DFT results

hydroxylated monoclinic ZrO<sub>2</sub>(-111) facet bearing 4.5 bridging OH groups per square nanometer, MoO2Cl2 adsorbed on a full inhibitor layer of bis(dimethylamino)dimethylsilane (bound by SiMe2(NMe2)2 + H* → SiC4H12N* + C2H7N; 2.3 per nm²), less one molecule per cell,, 1.33 nm² cell, gas at 10 Pa | transition-state theory on HSE06-D3(BJ)//r²SCAN+rVV10 (remark: not checked against measurements; with estimated vibrations) | log₁₀ of the equilibrium fractional surface coverage of the undissociated molecule at 400 °C, reactions excluded 0.0
Co/Si-terminated CoSi(100) with adsorbed cyclo-CH(SiCl<sub>3</sub>)CHCHCHCH | detailed balance with unit sticking on optB88-vdW//rev-vdW-DF2 (remark: the same calculation in rev-vdW-DF2 missed its lab check on binding energies) | log10 k<sub>des</sub>(200 °C) in s⁻¹ 2.3 | log10 k<sub>des</sub>(300 °C) in s⁻¹ 5.1 | log10 k<sub>des</sub>(400 °C) in s⁻¹ 7.1
monoclinic hafnia (space group #14), P<sub>O</sub> defect, on the O site with 4 Hf neighbours at a mean 2.20 Å, net spin 0 μB at charge +5 and 1 μB at charge +4, in a metastable form at charge +5 | HISS (remark: it has rearranged away from the named sites; one charge is never the lowest (negative U); an unsure charge correction; the carrier moves to other atoms on the way, and a lower barrier may exist; one vibration describes it poorly; such barriers missed their lab check, and real ones can be far lower) | classical activation energy for electron capture at charge +5, from the CC diagram 1.17 eV | Marcus barrier height for electron trapping at the defect with charge +5 0.18 eV
gaseous CoCp(OH2), name: aqua(cyclopentadienyl)cobalt | binary-encounter-Bethe (BEB) theory on Hartree-Fock orbitals with an ωB97M-V threshold (remark: not checked against measurements; Hartree-Fock's electronic state may differ from DFT's) | electron-impact ionisation rate coefficient for Maxwellian electrons at kT = 2 eV 1.5e-15 m³/s | electron-impact ionisation rate coefficient for Maxwellian electrons at kT = 3 eV 7e-15 m³/s | electron-impact ionisation rate coefficient for Maxwellian electrons at kT = 5 eV 3.1e-14 m³/s | electron-impact ionisation rate coefficient for Maxwellian electrons at kT = 10 eV 1.3e-13 m³/s